Within r²SCAN+rVV10, a-In0.59Hf0.24Si0.17O1.7 (remark: a learned potential made the glass) is found to have a mass density ρm of 6.68 g cm⁻³.
Within r²SCAN+rVV10, amorphous Zn46In35Ga19 oxide (remark: a learned potential made the glass) is found to have a mass density ρm of 6.05 g cm⁻³.